Calculated properties

CdO in #140 was studied in r2SCAN + SOC, where its valence spin splitting equals 0.00 meV, its valence spin splitting coefficient α equals 0.00 eV Å, its conduction spin splitting equals 0.00 meV and its conduction spin splitting coefficient α equals 0.00 eV Å.
Al3ClLi4O12Si3 in #218 was studied in r2SCAN + SOC, where its valence spin splitting equals 0.00 meV and its conduction spin splitting equals 0.00 meV.
Within r2SCAN + SOC, Ce2RbS8Sb in #8 is found to have a valence spin splitting of 33 meV and a conduction spin splitting of 2 meV.
Ca5O14Te3 in #64 was studied in r2SCAN + SOC, where its valence spin splitting equals 0.00 meV, its valence spin splitting coefficient α equals 0.00 eV Å, its conduction spin splitting equals 0.00 meV and its conduction spin splitting coefficient α equals 0.00 eV Å.
Within r2SCAN + SOC, AgF6GeLi in #163 is found to have a valence spin splitting of 0.00 meV, a valence spin splitting coefficient α of 0.00 eV Å, a conduction spin splitting of 0.00 meV and a conduction spin splitting coefficient α of 0.00 eV Å.
Cl6K2PbZn in #148 was studied in r2SCAN + SOC, where its valence spin splitting equals 0.00 meV, its valence spin splitting coefficient α equals 0.00 eV Å, its conduction spin splitting equals 0.00 meV and its conduction spin splitting coefficient α equals 0.00 eV Å.
Within r2SCAN + SOC, Bi2Cu2ZrO4S2 in I4/mmm is found to have a valence spin splitting of 0.00 meV, a valence spin splitting coefficient α of 0.00 eV Å, a conduction spin splitting of 0.00 meV and a conduction spin splitting coefficient α of 0.00 eV Å.
Ba3Al2F12 in Pnnm was studied in r2SCAN + SOC, where its valence spin splitting equals 0.00 meV, its valence spin splitting coefficient α equals 0.00 eV Å, its conduction spin splitting equals 0.00 meV and its conduction spin splitting coefficient α equals 0.00 eV Å.
Within r2SCAN + SOC, KBa2AcS4 in P2/m is found to have a valence spin splitting of 0.00 meV, a valence spin splitting coefficient α of 0.00 eV Å, a conduction spin splitting of 0.00 meV and a conduction spin splitting coefficient α of 0.00 eV Å.
Within r2SCAN + SOC, LiO3Sb in #52 is found to have a valence spin splitting of 0.00 meV, a valence spin splitting coefficient α of 0.00 eV Å, a conduction spin splitting of 0.00 meV and a conduction spin splitting coefficient α of 0.00 eV Å.
C8H12N2O3 in #4 was studied in r2SCAN + SOC, where its valence spin splitting equals 0.00 meV and its conduction spin splitting equals 0.00 meV.
C8H6Cd2I4N4 in #14 was studied in r2SCAN + SOC, where its valence spin splitting equals 0.00 meV, its valence spin splitting coefficient α equals 0.00 eV Å, its conduction spin splitting equals 0.00 meV and its conduction spin splitting coefficient α equals 0.00 eV Å.
K2O4TlY in #10 was studied in r2SCAN + SOC, where its valence spin splitting equals 0.00 meV, its valence spin splitting coefficient α equals 0.00 eV Å, its conduction spin splitting equals 0.00 meV and its conduction spin splitting coefficient α equals 0.00 eV Å.
Within r2SCAN + SOC, Rb6AlAs3 in P21/m is found to have a valence spin splitting of 0.00 meV, a valence spin splitting coefficient α of 0.00 eV Å, a conduction spin splitting of 0.00 meV and a conduction spin splitting coefficient α of 0.00 eV Å.
S6SnTe2 in #12 was studied in r2SCAN + SOC, where its valence spin splitting equals 0.00 meV, its valence spin splitting coefficient α equals 0.00 eV Å, its conduction spin splitting equals 0.00 meV and its conduction spin splitting coefficient α equals 0.00 eV Å.
Within r2SCAN + SOC, F6MgPbZn in #163 is found to have a valence spin splitting of 0.00 meV, a valence spin splitting coefficient α of 0.00 eV Å, a conduction spin splitting of 0.00 meV and a conduction spin splitting coefficient α of 0.00 eV Å.
Within r2SCAN + SOC, CrCu2Se4 in #121 is found to have a valence spin splitting of 0.00 meV and a conduction spin splitting of 0.00 meV.
Within r2SCAN + SOC, CsNaPdAs2 in Cmcm is found to have a valence spin splitting of 0.00 meV, a valence spin splitting coefficient α of 0.00 eV Å, a conduction spin splitting of 0.00 meV and a conduction spin splitting coefficient α of 0.00 eV Å.
NbO10V3 in #115 was studied in r2SCAN + SOC, where its valence spin splitting equals 0.00 meV and its conduction spin splitting equals 0.00 meV.
Within r2SCAN + SOC, FrLuPo2 in #166 is found to have a valence spin splitting of 0.00 meV, a valence spin splitting coefficient α of 0.00 eV Å, a conduction spin splitting of 0.00 meV and a conduction spin splitting coefficient α of 0.00 eV Å.
Within r2SCAN + SOC, C12H6O4·2H2O in #2 is found to have a valence spin splitting of 0.00 meV, a valence spin splitting coefficient α of 0.00 eV Å, a conduction spin splitting of 0.00 meV and a conduction spin splitting coefficient α of 0.00 eV Å.
AlH2Na3O9P2 in #12 was studied in r2SCAN + SOC, where its valence spin splitting equals 0.00 meV, its valence spin splitting coefficient α equals 0.00 eV Å, its conduction spin splitting equals 0.00 meV and its conduction spin splitting coefficient α equals 0.00 eV Å.
Within r2SCAN + SOC, KTaF6 in P42/mcm is found to have a valence spin splitting of 0.00 meV, a valence spin splitting coefficient α of 0.00 eV Å, a conduction spin splitting of 0.00 meV and a conduction spin splitting coefficient α of 0.00 eV Å.
Within r2SCAN + SOC, C13H18F3NO4 in #4 is found to have a valence spin splitting of 1 meV and a conduction spin splitting of 0.00 meV.